Simulation summary

crystal	space group	theory	result
monoclinic CrLi$_3$Na$_3$Br$_8$	C2/m	r2SCAN+U+rVV10	site-projected magnetic moment of Cr 3.61 Bohr magnetons
AuHfF6	I4/mmm	r2SCAN meta-GGA	site-projected magnetic moment of Au 0.61 Bohr magnetons